A Tl-on-Cd substitution (site 2 of 4) in Cd$_4$S$_3$Te [#6] (1 of 16 replaced) was studied in r2SCAN, where its a-axis length equals 7.017 Å, its b equals 4.304 Å, its unit cell dimension c equals 7.440 Å, its doped-site bond distance d$_{avg}$, averaged over the 4 nearest neighbours equals 2.798 Å and its relative change in volume per atom equals 1.686 %.
Within r2SCAN, Sn substituting for Si (site 1 of 2) in FeSi2 [Cmce] (1 in 16) is found to have an a-axis length of 9.974 Å, a b of 7.779 Å, a unit cell dimension c of 7.847 Å, a doped-site bond distance d$_{avg}$, averaged over the 9 nearest neighbours of 2.550 Å and a relative change in volume per atom of 3.828 %.